Calculated properties

CsLi3Pb4Cl12 (Im-3) | r²SCAN+rVV10 | per-atom electron population of the occupied Cs(5p) states 6.0 | VBM-referenced center of mass of the occupied Cs 5p partial DOS -7.49 eV | per-atom electron population of the occupied Pb(6s) states 2.0 | VBM-referenced center of mass of the occupied Pb 6s partial DOS -6.44 eV | per-atom electron population of the occupied Pb(6p) states 1.3 | per-atom electron population of the occupied Cl(3p) states 5.6
Cs2BaNpO5 (Immm), 237Np Mössbauer spectrum | r²SCAN | Np isomer shift relative to NpAl₂ -62 mm/s